Simulation summary

With rev-vdW-DF2, we obtain for OH adsorbed on Si-terminated Mo3Si(110) precovered with 11.8 O per nm² (1.35 nm² cell) (remark: the surface itself rearranges; the layer has a lower arrangement that the search missed) a nearest surface Si distance from adsorbate O of 1.62 Å and an adsorbate O–H bond length of 0.97 Å.